* triclinic Mo2TlO2Cl7 [P-1], antimony incorporated on the molybdenum sublattice (SbMo) (5-fold site), 1 out of 8: DFT (LDA) (remark: doubtful: it includes the strain energy of another functional's geometry) substitution energy E_sub 4.73 eV